DFT (PBEsol) gives F6FeGaRb in P312, #149 (applied [0001]–[1-100] shear of +3.6%) a largest local magnetic moment (spin contribution) of 3.520 μ_B and a shear stress of 0.438 GPa.
rev-vdW-DF2 gives CuSiO3 (copper metasilicate) in Pmma, #51 (under biaxial strain of -0.8% in the (001) plane) (remark: not the ground state) a largest local magnetic moment (spin contribution) of 0.633 μ_B, an E_strain of 0.875 meV atom⁻¹ and an average in-plane stress (tensile positive) of -1.375 GPa.
vdW-DF-C09 predicts that NiGeO3 in R-3 (R-3 order with 62% unlike pairs) (remark: not the ground state) has a largest local magnetic moment (spin contribution) of 1.541 μ_B.
PBEsol+SOC predicts that MgV2O5 in Cmcm (+2.4% uniaxial strain along [001]) has a largest local magnetic moment (spin contribution) of 0.988 μ_B and a maximum absolute local orbital moment of 0.015 μ_B.
HSE06 hybrid DFT gives IrMg2O4 in P2/m, #10 a largest local magnetic moment (spin contribution) of 0.512 μ_B.
PBEsol+SOC gives Cu2MnS3SeSi in Cm, #8 a largest local magnetic moment (spin contribution) of 4.176 μ_B and a maximum absolute local orbital moment of 0.005 μ_B.
r²SCAN+D3(BJ) gives I6NbV in P-31m, #162 (uniaxially strained by -1.5% along [11-20]) a largest local magnetic moment (spin contribution) of 2.464 μ_B, an E_strain of 0.537 meV atom⁻¹ and a stress along the uniaxial loading direction (positive for tension) of -0.341 GPa.
LDA+U predicts that C4H16Cl4FeN2 in P21/c, #14 (1.5 GPa) has a largest local magnetic moment (spin contribution) of 3.604 μ_B.
DFT (PBEsol) predicts that CdMn2SSe2 in Imm2 (remark: not the ground state) has a largest local magnetic moment (spin contribution) of 4.295 μ_B.
DFT-LDA gives Cl3CuIMn in P1, #1 a largest local magnetic moment (spin contribution) of 3.541 μ_B.
r2SCAN meta-GGA predicts that NiCN2 (nickel carbodiimide) in Cmcm, #63 has a largest local magnetic moment (spin contribution) of 1.486 μ_B.
r2SCAN meta-GGA predicts that Ca2MnN3 in P-1, #2 has a largest local magnetic moment (spin contribution) of 1.200 μ_B.
HSE06 hybrid DFT gives CaCu3O4 in Cmmm, #65 (uniaxially strained by -1% along [010]) (remark: doubtful) a largest local magnetic moment (spin contribution) of 0.649 μ_B.
HSE06 hybrid DFT gives RbCrSe2O8 in P-3 (on the lattice of RbCrS2O8) a largest local magnetic moment (spin contribution) of 2.850 μ_B.
DFT (PBEsol) predicts that CoAu7Si2 in I4/mmm (on the lattice of CoPt7Si2) has a largest local magnetic moment (spin contribution) of 1.589 μ_B.
AM05 predicts that CaMnSb2 in P4/nmm, #129 (under biaxial strain of +3% in the (001) plane) has a largest local magnetic moment (spin contribution) of 3.992 μ_B.